Computed values

compound & space group & functional & result \\
\hline
Mg4In2Bi & Cmcm & r2SCAN & number of electrons in occupied 5s states per In atom 1.5; indium 5s band centre (filled states only, Fermi level at zero) -5.35 eV; number of electrons in occupied 5p states per In atom 2.9; indium 5p band centre (filled states only, Fermi level at zero) -2.63 eV; number of electrons in occupied 6s states per Bi atom 1.9; bismuth 6s band centre (filled states only, Fermi level at zero) -11.07 eV \\
Y4Rh3 & R-3m & r2SCAN & number of electrons in occupied 4d states per Y atom 2.0; yttrium 4d band centre (filled states only, Fermi level at zero) -2.13 eV; number of electrons in occupied 4d states per Rh atom 8.4; rhodium 4d band centre (filled states only, Fermi level at zero) -2.43 eV \\
AsCdISr & R$\bar{3}$m & r²SCAN+rVV10 & number of electrons in occupied 5p states per I atom 5.7; I 5p-band center vs. VBM (occupied states) -2.29 eV \\
La$_{5}$YIn$_{3}$ intermetallic & P6$_{3}$/mcm & r2SCAN & number of electrons in occupied 5d states per La atom 2.2; lanthanum 5d band centre (filled states only, Fermi level at zero) -1.29 eV; number of electrons in occupied 4f states per La atom 0.1; lanthanum 4f band centre (filled states only, Fermi level at zero) -0.83 eV; number of electrons in occupied 4d states per Y atom 1.7; yttrium 4d band centre (filled states only, Fermi level at zero) -1.48 eV \\
C$_{22}$H$_{16}$O$_{2}$ & Pc & r²SCAN+rVV10 & number of electrons in occupied 2p states per C atom 2.8; C 2p-band center vs. VBM (occupied states) -4.93 eV; number of electrons in occupied 1s states per H atom 0.7; H 1s-band center vs. VBM (occupied states) -5.83 eV; number of electrons in occupied 2p states per O atom 4.5; O 2p-band center vs. VBM (occupied states) -4.44 eV \\
Sr$_{8}$Sn$_{2}$Ge (strontium tin germanide) & C2/m & r2SCAN & number of electrons in occupied 4p states per Ge atom 4.3; germanium 4p band centre (filled states only, Fermi level at zero) -1.53 eV \\
CaY$_{2}$Mg$_{5}$ intermetallic & I4/mmm & r2SCAN & number of electrons in occupied 4d states per Y atom 2.6; yttrium 4d band centre (filled states only, Fermi level at zero) -1.08 eV \\
SrCuVO4(OH) & P212121 & r²SCAN+U & number of electrons in occupied 3d states per Cu atom 9.2; Cu 3d-band center vs. VBM (occupied states) -3.11 eV; number of electrons in occupied 3d states per V atom 2.9; V 3d-band center vs. VBM (occupied states) -3.25 eV; number of electrons in occupied 2p states per O atom 5.0; O 2p-band center vs. VBM (occupied states) -2.46 eV \\
NiInGaO$_{4}$ (nickel indium gallium oxide) & Imma & r²SCAN+U & number of electrons in occupied 4s states per Ga atom 0.5; Ga 4s-band center vs. VBM (occupied states) -6.19 eV; number of electrons in occupied 4p states per Ga atom 0.7; Ga 4p-band center vs. VBM (occupied states) -3.98 eV; number of electrons in occupied 2p states per O atom 5.0; O 2p-band center vs. VBM (occupied states) -2.95 eV \\
V$_{9}$O$_{22}$ (vanadium oxide) & P1 & r²SCAN+U & number of electrons in occupied 3d states per V atom 2.9; V 3d-band center vs. VBM (occupied states) -4.57 eV; number of electrons in occupied 2p states per O atom 4.7; O 2p-band center vs. VBM (occupied states) -3.81 eV \\
HfFe$_{2}$P$_{2}$ (hafnium iron phosphide) & I4/mmm & r2SCAN & number of electrons in occupied 5d states per Hf atom 3.2; hafnium 5d band centre (filled states only, Fermi level at zero) -3.74 eV; number of electrons in occupied 3d states per Fe atom 7.2; iron 3d band centre (filled states only, Fermi level at zero) -2.36 eV; number of electrons in occupied 3p states per P atom 3.5; phosphorus 3p band centre (filled states only, Fermi level at zero) -6.03 eV \\
ordered NaI$_{0.75}$Br$_{0.25}$ & P2/c & r²SCAN+rVV10 & number of electrons in occupied 5p states per I atom 5.7; I 5p-band center vs. VBM (occupied states) -1.02 eV; number of electrons in occupied 4p states per Br atom 5.7; Br 4p-band center vs. VBM (occupied states) -1.69 eV \\
CeLu$_{3}$Ru$_{3}$ intermetallic & R3m & r2SCAN & number of electrons in occupied 5d states per Ce atom 2.7; cerium 5d band centre (filled states only, Fermi level at zero) -2.68 eV; number of electrons in occupied 4f states per Ce atom 1.1; cerium 4f band centre (filled states only, Fermi level at zero) -1.56 eV; number of electrons in occupied 5d states per Lu atom 1.9; lutetium 5d band centre (filled states only, Fermi level at zero) -2.17 eV \\
BaNiSi (barium nickel silicide) & Pnma & r2SCAN & number of electrons in occupied 5p states per Ba atom 6.0; barium 5p band centre (filled states only, Fermi level at zero) -13.81 eV; number of electrons in occupied 3d states per Ni atom 8.9; nickel 3d band centre (filled states only, Fermi level at zero) -2.01 eV; number of electrons in occupied 3p states per Si atom 3.6; silicon 3p band centre (filled states only, Fermi level at zero) -2.32 eV \\
La$_{2}$CoZnC (lanthanum cobalt zinc carbide) & P4/mmm & r2SCAN & number of electrons in occupied 3d states per Zn atom 9.9; zinc 3d band centre (filled states only, Fermi level at zero) -7.31 eV; number of electrons in occupied 2p states per C atom 3.3; carbon 2p band centre (filled states only, Fermi level at zero) -3.04 eV \\
Mn$_{5}$NiO$_{24}$P$_{6}$ & R3 & r²SCAN+U & number of electrons in occupied 3d states per Ni atom 8.2; Ni 3d-band center vs. VBM (occupied states) -2.00 eV; number of electrons in occupied 3d states per Mn atom 4.9; Mn 3d-band center vs. VBM (occupied states) -3.82 eV; number of electrons in occupied 3p states per P atom 1.0; P 3p-band center vs. VBM (occupied states) -5.84 eV \\